Simulation summary

We ran PBE on MnFe2Ni3 (space group No. 123) and found that its DOS within ~0.2 eV of EF is 1.049 states/eV per atom, its near-EF spin polarization is 0.62 % and its maximum site-projected spin moment is 2.667 μB.

We ran rev-vdW-DF2 on MoVS4 (space group No. 187) (at 1.5 GPa) and found that its DOS within ~0.2 eV of EF is 0.371 states/eV per atom, its near-EF spin polarization is -33.01 % and its maximum site-projected spin moment is 0.608 μB.

When InAl2N2As (space group P3m1) is calculated with PBEsol, the DOS within ~0.2 eV of EF is 0.190 states/eV per atom.

We ran PBEsol on Au4PbSnP4 (space group No. 38) and found that its DOS within ~0.2 eV of EF is 0.341 states/eV per atom.

We ran PBE+SOC on Mg2HgZnO4 (space group No. 99) (remark: doubtful) and found that its DOS within ~0.2 eV of EF is 0.032 states/eV per atom.

When BAs (space group No. 194) is calculated with GFN1-xTB (tight binding) (remark: doubtful: it relaxed to a cell whose proportions differ from the given one's by over 8%), the DOS within ~0.2 eV of EF is 0.413 states/eV per atom, the average Fermi velocity is 9.154 10⁵ m/s and the total energy per atom referenced to the zinc-blende (B3) structure is 993.7 meV per atom.

We ran LDA on Rb2WCl6 (space group No. 225) (at 2 GPa) and found that its DOS within ~0.2 eV of EF is 1.112 states/eV per atom.

When Pd (at 2.5 GPa) is calculated with WC, the DOS within ~0.2 eV of EF is 2.099 states/eV per atom and the average Fermi velocity is 3.017 10⁵ m/s.

We ran vdW-DF2 on HfZr4CN4 (space group No. 160) (+1.5% biaxial strain in the (0001) plane) and found that its DOS within ~0.2 eV of EF is 0.318 states/eV per atom.

When bcc Ni is calculated with AM05, the DOS within ~0.2 eV of EF is 1.745 states/eV per atom, the average Fermi velocity is 2.524 10⁵ m/s, the near-EF spin polarization is -68.82 % and the maximum site-projected spin moment is 0.598 μB. In the lab, Ni (fcc, Fm-3m) shows an ordered moment of 0.6 μB (for Ni, 0 K, neutron diffraction).

We ran r2SCAN on CuBi (space group No. 166) and found that its DOS within ~0.2 eV of EF is 0.439 states/eV per atom and its average Fermi velocity is 12.46 10⁵ m/s.

We ran r2SCAN on Mo3Ag (space group No. 221) (on the lattice of Mo3Ni) and found that its DOS within ~0.2 eV of EF is 0.501 states/eV per atom and its average Fermi velocity is 7.482 10⁵ m/s.